DFT results

PBEsol predicts that Zr₅Mo [#123] has a N(E) within ~0.4 eV of E_F of 1.465 states/eV per atom.

r2SCAN+D3(BJ)-ATM gives the point defect Oᵢ (q = 0) in Ti₁₀CuSb₅ [#5] (32-atom host supercell) a N(E) within ~0.4 eV of E_F of 0.774 states/eV per atom.

optB88-vdW gives La₄BiAs₂ [#11] a N(E) within ~0.4 eV of E_F of 0.812 states/eV per atom.

rVV10 predicts that In₆Se₇S [#12] (two dopants in close proximity) has a N(E) within ~0.4 eV of E_F of 0.207 states/eV per atom and a pairwise interaction energy ΔE_int (positive = repulsive) of -0.005 eV.

r2SCAN predicts that SrMgInAl2 [Imm2] has a N(E) within ~0.4 eV of E_F of 0.267 states/eV per atom.

PBEsol predicts that the point defect Na_In in InTe [#225] (1 of 16 replaced) has a N(E) within ~0.4 eV of E_F of 0.408 states/eV per atom.

optB88-vdW gives a neutral S-on-W antisite (site 2 of 2) in Ta2W2S3Se5 [P3m1] (36-atom cell) a N(E) within ~0.4 eV of E_F of 0.423 states/eV per atom.

rMS-RPBEl gives BaLaPd₂Sb₂ [#164] (remark: doubtful) a N(E) within ~0.4 eV of E_F of 0.446 states/eV per atom.